Calculated properties

| Crystal | Symmetry | Case | Method | Remark | Result |
|---|---|---|---|---|---|
| a-InGaZnO (In:Ga:Zn = 1:2:1) | - | metal atom (of those within 4 Å) whose 1s level changes most at interstitial H (charge +1) | DFT-r2SCAN | such values missed their lab check; a learned potential made the glass; some sites include a lasting rearrangement of the glass | largest magnitude of the ⁷¹Ga quadrupole coupling constant C_Q over 5 sites where the metal is Ga 22.9 MHz; std. dev. (1σ) of abs(C_Q) for ⁷¹Ga over 5 sites where the atom is Ga 4.5 MHz |
| alpha-quartz SiO2 | P3221 | C on Si's site next to S on O's site, charge 0, C1 symmetry | HSE06 at r²SCAN's lattice | - | mean C–O distance (defect C to 3 O neighbours) 1.377 Å |
| wz-AlN with a cation-site Lu concentration of 33.3% | - | (0001) epitaxial film, 0% biaxial strain, alloy modeled by one Al32Lu16N48 SQS | HSE06 on r²SCAN+rVV10 geometries | this method missed its lab check | calculated electronic band gap (counting any defect levels) 4.3 eV |
| B in place of Al at the 180° domain wall on (10-10) in wurtzite AlN | - | the zigzag inversion boundary IDB*, charge 0, one defect per 185 Å² of wall, wall moving held flat | HSE06 on r²SCAN+rVV10 geometries | not checked against measurements | energy barrier for the DW to step through the point defect, easy direction of motion 5.593 eV; activation energy for the domain wall to step through the defect (harder direction) 5.667 eV; Ea for domain-wall motion past the defect (overall, easy direction) 6.116 eV; maximum cumulative energy rise as the domain wall passes the defect, harder direction 6.116 eV; DW migration barrier, defect-free, same wall area 5.947 eV |
| β-Si3N4(0001) functionalized with NH2 at 6.0/nm² and NH at 6.0/nm² | - | band of the antisymmetric N-H stretch of weakly hydrogen-bonded NH2 bonded to Si (4 modes per cell) at the reacting site before the step N-H* + SiMe3(NMe2) → N-SiMe2(NMe2)* + CH4, A_cell = 1.5 nm² | r²SCAN+rVV10 | such values missed their lab check in r2SCAN+rVV10; rough for a hydrogen-bonded group | ν_anh (Morse estimate) 3441 cm⁻¹ |
| the reaction SiH2CH3* → CH3* + SiH2* on Si-terminated Mo3Si(110) | - | - | harmonic transition-state theory on optB88-vdW//rev-vdW-DF2 | the same calculation in rev-vdW-DF2 missed its lab check on barriers | 200 °C forward rate constant, log10(k/s⁻¹) 1.9; 300 °C forward rate constant, log10(k/s⁻¹) 3.8; 400 °C forward rate constant, log10(k/s⁻¹) 5.0; log10 kb (s⁻¹ per site, unit coverages) at 300 °C 4.8 |
| the aqueous cleavage of the Si-O bond of SiH-O at a corner of the cage Si4O6, whose other corners bear H (a cluster model of hydrogen silsesquioxane) by HF2⁻ | - | 3 further explicit waters, etchant at 1 mol/L, associative path | ωB97M-V/SMD//B3LYP-D4 | this method missed its lab check | electronic complexation energy (reactant complex minus separated reactants) -27.6 kJ mol⁻¹; ΔE_elec of the intermediate (adduct) vs. separated reactants -60.8 kJ mol⁻¹; ΔE_elec of the Si–O bond-breaking transition state TS2 vs. separated reactants -52.1 kJ mol⁻¹; relative electronic energy of the product complex (separated reactants set to zero) -136.0 kJ mol⁻¹ |
| cubic diamond (carbon) | - | Ag at a substitutional site | DFT-HSE06 | - | zero-phonon line (ZPL) for hole capture at q = -1 3.37 eV; Franck–Condon shift for hole capture at charge -1 0.14 eV; average phonon energy for hole capture in charge state -1 101 meV; lower-bound Huang-Rhys factor for capture of a hole by the defect with charge -1 1.4; classical barrier for nonradiative hole capture in charge state -1 18.50 eV; emission peak energy for radiative hole capture in charge state -1 3.23 eV |
| gas-phase ion-pair formation e⁻ + MoO2EtCl → MoO2Et⁺ + Cl⁻ + e⁻ | - | - | B2GP-PLYP-D3(BJ)//ωB97X-D3(BJ) | not checked against measurements | thermodynamic energy threshold E_thr at 0 K 8.94 eV |
| Mo (molybdenum) | Im-3m | nickel replacing molybdenum at the pure edge (1/2)⟨111⟩ dislocation, 1/2⟨111⟩(110) slip system, dislocation line along ⟨112⟩, one defect every 7.7 Å along the dislocation | DFT-PBEsol | the same calculation in r2SCAN missed its lab check in other metals | Eb to the dislocation, positive if attractive 1.49 eV |
| reaction SiHI* → SiI* + H* on Si-terminated ZrSi2(021) (axes c < a < b) | - | - | harmonic transition-state theory on optB88-vdW//rev-vdW-DF2 | the same calculation in rev-vdW-DF2 missed its lab check on barriers | 200 °C forward rate constant, log10(k/s⁻¹) 10.0; 300 °C forward rate constant, log10(k/s⁻¹) 10.5; 400 °C forward rate constant, log10(k/s⁻¹) 10.9; log10 kb (s⁻¹ per site, unit coverages) at 300 °C 5.8 |
| orthorhombic copper monotelluride | - | crystal structure from r²SCAN, cell edges a, b, c in order of increasing length | PBEsol + Boltzmann transport with a constant relaxation time | the same calculation in r2SCAN missed its lab check on Hall coefficients for a constant mean free path; without dispersion, so weakly bound layers or chains may lie too far apart; the lattice has imaginary phonons at 295 K in one or more functionals; so anisotropic that a polycrystal's value can lie far from the mean; numerically unsure, as it hardly conducts in one direction | low-field ordinary Hall constant at 295 K for a field applied along the a direction (positive if hole-like) -7.33 ×10⁻¹⁰ m³/C; ordinary Hall effect (OHE) coefficient in a weak b-axis magnetic field at 295 K (negative for electrons) -6.02 ×10⁻¹⁰ m³/C; initial slope dρ_H/dB of the ordinary Hall resistivity at 295 K for B ∥ c (negative if electron-like) 1.20 ×10⁻¹⁰ m³/C; ordinary ⟨RH⟩ (295 K, B → 0, orientation average) -4.05 ×10⁻¹⁰ m³/C |
| alpha-Al2O3 | R-3c | Ru on Al's site, charge -1, no free-carrier scattering, 1e20 defects/cm³ | r²SCAN + T-matrix and Boltzmann transport | this method missed its lab check on dopants that give free carriers; the defect's scattering is probably a little low | phonon thermal conductivity normal to the c-axis at 300 K 29.4 W/(m K); κL ∥ c at 300 K 29.8 W/(m K) |
| 1T-hafnium disulfide | - | Na at an interstitial site | r²SCAN+rVV10 with HSE06 band edges + a hydrogenic model with r²SCAN's band mass | a lower state may be missing | (1+/0) level relative to the valence band maximum 1.83 eV; (1+/0) level's depth below the conduction band minimum 0.02 eV |
| gas-phase dissociative attachment (e + YCl3(AsH3) → AsH3 + YCl3⁻) | - | - | r²SCAN-D4//ωB97X-D3(BJ) | not checked against measurements | thermodynamic energy threshold E_thr at 0 K -0.88 eV |
| RuB2-type osmium diboride | - | r2SCAN-relaxed structure, a < c < b | DFT-HSE06 | - | ρ₀λ product along a (constant mean free path approximation) 24.0 ×10⁻¹⁶ Ω m²; (ρ₀λ)_b, constant mean free path 12.8 ×10⁻¹⁶ Ω m²; c-axis ρ₀λ figure of merit in the constant-mean-free-path approximation 20.0 ×10⁻¹⁶ Ω m²; resistivity times electron mean free path (same λ for all states, from the directional mean of the conductivity) 17.6 ×10⁻¹⁶ Ω m² |
| the product complex of the gas-phase ligand exchange Pt(MeCp)(CH3)3 + BH3 → PtH(MeCp)(CH3)2 + BH2CH3 | - | singlet | PW6B95-D3(BJ)//ωB97X-D3(BJ) | not checked against measurements | ΔH(298 K) relative to separated reactants -90.8 kJ mol⁻¹ |
| initially clean NiSi(010) (Pnma setting, b the shortest axis) after adsorption of 7.1 F/nm² | - | reaction F(g) → F(surface), A = 1.13 nm² per surface cell | rev-vdW-DF2//r²SCAN+rVV10 | not checked against measurements; a rebuilt layer, which a real surface needn't reach; the starting surface has a lower form | coverage-averaged reaction energy, 0 → this coverage -5.35 eV |
| amorphous In-Ga-Zn oxide (In:Ga:Zn = 3:1:1) | - | In atom (bonded to 6 O at 2.08 to 2.30 Å), defect-free, quenched sample 3 | r²SCAN with semicore states | such values missed their lab check, which had only other elements; a learned potential made the glass | ¹¹⁵In C_Q -187 MHz |
| amorphous In-Y-O (In:Y = 5:1) | - | - | DD-RSH-CAM (Thomas-Fermi range) | a learned potential made the glass; not checked against measurements; this method's gaps are too wide, to judge by measurements on In-Ga-Zn oxides; larger cells give narrower gaps | calculated band gap including tail states 3.82 eV |
| O vacancy near the amorphous SiO2/amorphous InGaZnO4 interface (model 2) | - | 1.8 Å into the amorphous SiO2 from interface 1, total charge 0, reaction: Si-Si + HCl → Si-Cl + H-Si | r²SCAN + transition-state theory with a kT/h prefactor | one path at one site in one model; may include a change elsewhere in the stack; not checked against measurements | order of magnitude, log10(k/s⁻¹), of the forward rate with zero-point vibrational energy correction at 125 °C 9.6; order of magnitude, log10(k/s⁻¹), of the forward rate with zero-point vibrational energy correction at 400 °C 11.2; log10 k_−1 (k_−1 in s⁻¹, reverse step, ZPE-corrected) at 125 °C -30.9; log10 k_−1 (k_−1 in s⁻¹, reverse step, ZPE-corrected) at 400 °C -12.8 |
| amorphous In-Ga-Zn oxide (In:Ga:Zn = 3:2:1) | - | O atom (bonded to 1 In, 1 Ga and 1 Zn; 3.13 Å from the defect) at an O vacancy holding one H (charge +1; as H on metal; the missing O was bonded to 2 In and 1 Zn; nearest metals In at 1.9 Å, Zn at 2.3 Å, In at 2.6 Å, Ga at 2.9 Å and Ga at 3.3 Å) | DFT-r2SCAN | not checked against measurements; a learned potential made the glass; includes a lasting rearrangement of the glass; without the cell's charged background, about 0.2 eV higher per unit of positive charge; with the core hole its sign may differ | initial-state O 1s core-level shift (CLS) from the mean O binding energy in the defect-free film -0.08 eV; initial-state O 1s core-level shift (CLS) from the same atom's binding energy in the pristine structure 0.32 eV |
| gas-phase dissociative ionization e⁻ + Hf(NH2)(NMe2) → Hf(NMe2)⁺ + NH2 + 2 e⁻ | - | - | B2GP-PLYP-D3(BJ)//ωB97X-D3(BJ) | not checked against measurements | thermodynamic energy threshold E_thr at 0 K 10.26 eV |
| substitutional N at the O site in an amorphous Al2O3 stack between Mo(110) electrodes with 6.2 extra O/nm² | - | 1.0 Å from the outermost atomic plane of the electrode at interface 1, coordinated by 1 Al and 3 Mo, 8.9×10¹³ cm⁻² | DFT-r2SCAN | one site in one model; the defect moves or rebonds away from this site; includes a wider rearrangement of the stack; not checked against measurements | defect formation energy at the electrode Fermi level, referenced to N2 and O2 molecules 2.16 eV |
| gas-phase reaction SiH2(OH2) → SiH2 + H2O | - | - | a collision-limit estimate on PBE0-D3(BJ) | not checked against measurements | log₁₀ of the upper-bound high-pressure-limit rate coefficient in s⁻¹ at 200 °C 8.8; log₁₀ of the upper-bound high-pressure-limit rate coefficient in s⁻¹ at 300 °C 10.1; log₁₀ of the upper-bound high-pressure-limit rate coefficient in s⁻¹ at 400 °C 10.9 |
| TiCl3⁻ formation by gas-phase elimination of atomic Cl from TiCl4⁻ | - | - | ωB97M-V//ωB97X-D3(BJ) | not checked against measurements; unsure, as CCSD(T) disagrees | dissociation energy at 0 K 4.54 eV |
| adsorbate-free Si(001)-2×1 with one As atom on the nearest crystallographically similar top site not bonded to the site | - | reaction AsH3(g) → AsH2* + H* (dissociative adsorption) at the two atoms of one dimer (bare Si and bare Si), lateral cell area of 2.36 nm² | r²SCAN+rVV10 | not checked against measurements; the adsorbed state is at another site | adsorption energy of the reactant before it reacts (negative values mean binding) -1.03 eV |
| Mg(SiH3)2⁻(g) → Mg(SiH3)(g) + SiH3⁻(g) | - | - | ωB97M-V//ωB97X-D3(BJ) | not checked against measurements | dissociation energy at 0 K 1.82 eV |
| the gas-phase ion-pair formation e⁻ + iPr-fmd → (CH3)2CHNCNCH(CH3)2⁺ + H⁻ + e⁻ | - | parent molecule: the neutral radical of the N,N'-diisopropylformamidinato ligand | ωB97M-V//ωB97X-D3(BJ) | not checked against measurements | thermodynamic energy threshold E_thr at 0 K 9.01 eV |
| ZnInGaO4 (indium gallium zinc oxide) | R3m | Zr at the In position, modeled as ordered, charge state q = +1 | DFT-HSE06 | its small supercell probably lowers the symmetry | smallest eigenvalue of the on-site force-constant matrix of Zr 10.7 eV/Å²; on-site force constant of Zr along the intermediate principal axis 22.2 eV/Å²; on-site IFC of Zr (stiffest axis) 22.2 eV/Å² |
| RuCp2 adsorbed on Ru(0001) | - | - | rev-vdW-DF2 | this method missed its lab check | E_ads (negative if bound) -1.14 eV; formation energy, ΔE_form, using solid Ru, CH4 gas and H2 gas as references 10.83 eV |
| aluminum-doped HfO2 in the polar Pca2_1 phase, Al on 6.25% of cation sites with compensating V_O on 1.56% of O sites | - | (001) epitaxial film, -3% biaxial strain, alloy modeled by one Hf30Al2O63 SQS | DFT-PBEsol | not checked against measurements | tr(ε^S)/3 (static, relative) 22.2; static relative permittivity εr along the film normal at constant strain 26.2; direction-averaged optical permittivity 5.07; εa at fixed strain (static, long axis) 18.7; static relative permittivity εr along the b axis at constant strain 21.8; static k value along the polar c axis at fixed strain 26.2 |